DFT results

## orthorhombic La3Au4Sn4 (space group Immm, No. 71)
PBEsol results
density: 10.47 g/cm³
mean distance to the nearest neighbour: 2.896 Å
lattice constant a: 4.688 Å
lattice constant b: 7.263 Å
lattice constant c: 15.65 Å
mean distance from Au to its 5 nearest neighbours: 2.827 Å

## Ag2Cr3Se4S2Te (space group P3)
PBEsol results
density: 6.688 g/cm³
mean distance to the nearest neighbour: 2.395 Å
lattice constant a: 5.541 Å
lattice constant c: 8.210 Å
mean distance from S to its 3 nearest neighbours: 2.270 Å
mean distance from Se to its 3 nearest neighbours: 2.406 Å

## monoclinic Hf2Ta2NbCN4 (space group Cm, No. 8)
PBEsol results
density: 13.30 g/cm³
mean distance to the nearest neighbour: 2.170 Å
lattice constant a: 10.44 Å
lattice constant b: 3.132 Å
lattice constant c: 7.724 Å
β of the conventional cell: 119.6 °

## rhombohedral Cu3TaTe3Se (space group R3m, No. 160)
PBEsol results
density: 7.080 g/cm³
mean distance to the nearest neighbour: 2.490 Å
lattice constant a: 8.149 Å
lattice constant c: 10.20 Å
mean distance from Te to its 4 nearest neighbours: 2.596 Å
mean distance from Se to its 4 nearest neighbours: 2.439 Å

## tetragonal Th4AsP3Te4 (space group I-42m, No. 121)
r2SCAN results
density: 8.259 g/cm³
mean distance to the nearest neighbour: 3.049 Å
lattice constant a: 6.073 Å
lattice constant c: 17.51 Å
mean distance from As to its 8 nearest neighbours: 3.013 Å
mean distance from P to its 8 nearest neighbours: 2.992 Å

## ScTaPb3Ge (space group C2)
PBE results
density: 10.96 g/cm³
mean distance to the nearest neighbour: 2.934 Å
lattice constant a: 5.840 Å
lattice constant b: 9.749 Å
lattice constant c: 5.601 Å
β of the conventional cell: 119.0 °

## Lu4AlGa3O12 (space group R3)
PBE results
density: 8.013 g/cm³
mean distance to the nearest neighbour: 2.037 Å
lattice constant a: 5.325 Å
lattice constant c: 28.55 Å
mean distance from Al to its 6 nearest neighbours: 1.987 Å
mean distance from Ga to its 6 nearest neighbours: 2.072 Å

## trigonal K5NaSb2 (space group P3m1, No. 156)
r2SCAN results
density: 2.336 g/cm³
mean distance to the nearest neighbour: 3.409 Å
lattice constant a: 6.026 Å
lattice constant c: 10.45 Å
mean distance from Na to its 9 nearest neighbours: 3.744 Å
mean distance from K to its 9 nearest neighbours: 3.793 Å

## TaMo2WCN3 (space group P3m1)
PBE results
density: 12.11 g/cm³
mean distance to the nearest neighbour: 2.173 Å
lattice constant a: 2.891 Å
lattice constant c: 11.57 Å
mean distance from Mo to its 6 nearest neighbours: 2.202 Å
mean distance from W to its 6 nearest neighbours: 2.150 Å

## orthorhombic Y2Sc4AlInN8 (space group Fmmm, No. 69)
LDA results
density: 5.491 g/cm³
mean distance to the nearest neighbour: 2.193 Å
lattice constant a: 6.375 Å
lattice constant b: 9.174 Å
lattice constant c: 12.65 Å
mean distance from Al to its 6 nearest neighbours: 2.129 Å

## Hf2TiN3 (space group Immm)
PBEsol results
density: 11.51 g/cm³
mean distance to the nearest neighbour: 2.193 Å
lattice constant a: 3.127 Å
lattice constant b: 4.411 Å
lattice constant c: 9.348 Å
mean distance from Hf to its 6 nearest neighbours: 2.211 Å

## monoclinic Ga2Al3As2P3 (space group Cm, No. 8)
PBE results
density: 3.509 g/cm³
mean distance to the nearest neighbour: 2.402 Å
lattice constant a: 20.57 Å
lattice constant b: 3.961 Å
lattice constant c: 5.589 Å
β of the conventional cell: 105.8 °

## Ge3SnSi2N8 (space group Pm)
PBEsol results
density: 4.876 g/cm³
mean distance to the nearest neighbour: 1.802 Å
lattice constant a: 7.944 Å
lattice constant b: 3.076 Å
lattice constant c: 8.066 Å
β of the conventional cell: 119.3 °

## cubic NaLi3Cl4 (space group Pm-3m, No. 221)
PBE results
density: 2.037 g/cm³
mean distance to the nearest neighbour: 2.664 Å
lattice constant a: 5.329 Å
mean distance from Na to its 6 nearest neighbours: 2.664 Å
mean distance from Li to its 6 nearest neighbours: 2.664 Å

## LiSbTi2O6 (space group R3)
PBE results
density: 4.524 g/cm³
mean distance to the nearest neighbour: 1.923 Å
lattice constant a: 5.418 Å
lattice constant c: 13.88 Å
mean distance from Ti to its 6 nearest neighbours: 2.010 Å

## triclinic ScIn3Ga4N8 (space group P1, No. 1)
PBEsol results
density: 6.144 g/cm³
mean distance to the nearest neighbour: 1.994 Å
lattice constant a: 6.351 Å
lattice constant b: 6.386 Å
lattice constant c: 6.671 Å
mean distance from In to its 4 nearest neighbours: 2.134 Å

## tetragonal Al2SbAs (space group P-4m2, No. 115)
PBE results
density: 3.897 g/cm³
mean distance to the nearest neighbour: 2.558 Å
mean distance from As to its 4 nearest neighbours: 2.527 Å
mean distance from Sb to its 4 nearest neighbours: 2.653 Å

## monoclinic InGaO3 (space group C2/m, No. 12)
PBE results
density: 6.014 g/cm³
mean distance to the nearest neighbour: 1.923 Å
lattice constant a: 13.20 Å
lattice constant b: 3.265 Å
lattice constant c: 6.087 Å
β of the conventional cell: 101.8 °

## Al4PSb3 (space group Pmm2)
PBEsol results
density: 3.902 g/cm³
mean distance to the nearest neighbour: 2.526 Å
lattice constant a: 4.234 Å
lattice constant b: 8.484 Å
lattice constant c: 5.972 Å
mean distance from Sb to its 4 nearest neighbours: 2.653 Å

## monoclinic GaB5Sb2As4 (space group Cm, No. 8)
r2SCAN results
density: 5.584 g/cm³
mean distance to the nearest neighbour: 2.140 Å
lattice constant a: 13.46 Å
lattice constant b: 3.576 Å
lattice constant c: 8.572 Å
β of the conventional cell: 105.9 °

## cubic AlIn3N4 (space group P-43m, No. 215)
PBE results
density: 6.108 g/cm³
mean distance to the nearest neighbour: 2.025 Å
lattice constant a: 4.880 Å
mean distance from In to its 4 nearest neighbours: 2.180 Å
mean distance from Al to its 4 nearest neighbours: 1.933 Å

## monoclinic Fe4Ni3PdB8 (space group Cm, No. 8)
PBE results
density: 7.465 g/cm³
mean distance to the nearest neighbour: 1.964 Å
lattice constant a: 7.993 Å
lattice constant b: 6.193 Å
lattice constant c: 5.325 Å
β of the conventional cell: 90.89 °

## Pd3PtGe2Si2 (space group Pm)
PBE results
density: 9.334 g/cm³
mean distance to the nearest neighbour: 2.475 Å
lattice constant a: 5.698 Å
lattice constant b: 3.601 Å
lattice constant c: 6.207 Å
β of the conventional cell: 90.25 °

## orthorhombic SiGe2N4 (space group Imma, No. 74)
PBE results
density: 5.658 g/cm³
mean distance to the nearest neighbour: 1.913 Å
lattice constant a: 5.737 Å
lattice constant b: 5.766 Å
lattice constant c: 8.140 Å
mean distance from Si to its 4 nearest neighbours: 1.918 Å

## Li2Zn2AsP (space group P-4m2)
PBE results
density: 4.135 g/cm³
mean distance to the nearest neighbour: 2.522 Å
mean distance from P to its 8 nearest neighbours: 2.516 Å
mean distance from As to its 8 nearest neighbours: 2.560 Å

## orthorhombic MgZnSSe (space group I2_12_12_1, No. 24)
PBEsol results
density: 3.708 g/cm³
mean distance to the nearest neighbour: 2.396 Å
lattice constant a: 5.653 Å
lattice constant b: 5.673 Å
lattice constant c: 11.21 Å
mean distance from Zn to its 4 nearest neighbours: 2.389 Å

## tetragonal HfZrGe2O8 (space group I-4, No. 82)
PBEsol results
density: 7.242 g/cm³
mean distance to the nearest neighbour: 1.849 Å
lattice constant a: 4.870 Å
lattice constant c: 10.50 Å
mean distance from Hf to its 8 nearest neighbours: 2.186 Å
mean distance from Zr to its 8 nearest neighbours: 2.192 Å

## trigonal KNa3Te2O6 (space group P-3, No. 147)
r2SCAN results
density: 3.900 g/cm³
mean distance to the nearest neighbour: 2.088 Å
lattice constant a: 5.929 Å
lattice constant c: 6.423 Å
mean distance from K to its 6 nearest neighbours: 2.625 Å
mean distance from Na to its 6 nearest neighbours: 2.626 Å

## tetragonal Sn3PbO4 (space group I4mm, No. 107)
PBE+D3(BJ) results
density: 7.149 g/cm³
mean distance to the nearest neighbour: 2.247 Å
lattice constant a: 5.488 Å
lattice constant c: 9.676 Å
mean distance from Pb to its 4 nearest neighbours: 2.375 Å
mean distance from Sn to its 4 nearest neighbours: 2.229 Å

## orthorhombic LaLuAl2O6 (space group Imm2, No. 44)
PBEsol results
density: 7.399 g/cm³
mean distance to the nearest neighbour: 1.973 Å
lattice constant a: 5.282 Å
lattice constant b: 7.455 Å
lattice constant c: 5.287 Å
mean distance from La to its 12 nearest neighbours: 2.659 Å

## orthorhombic Pb6SeSTe4 (space group Cmmm, No. 65)
PBEsol results
density: 8.221 g/cm³
mean distance to the nearest neighbour: 3.068 Å
lattice constant a: 6.323 Å
lattice constant b: 18.84 Å
lattice constant c: 6.324 Å
mean distance from Se to its 6 nearest neighbours: 3.117 Å

## monoclinic FeCoPd4 (space group Cm, No. 8)
PBEsol results
density: 11.05 g/cm³
mean distance to the nearest neighbour: 2.586 Å
lattice constant a: 10.04 Å
lattice constant b: 2.707 Å
lattice constant c: 6.199 Å
β of the conventional cell: 105.4 °